## NiPdSi2 [P2_1/m]
MACE-MPA-0 (machine-learned potential) results
remark: without LO-TO splitting
highest phonon wavenumber at q = 0 (without LO–TO splitting): 352 cm⁻¹

## LaNiBN [P4/nmm], (100) surface, 5.6 Å film
GGA-PBEsol results
N(E) within ~0.2 eV of EF: 0.503 states/eV per atom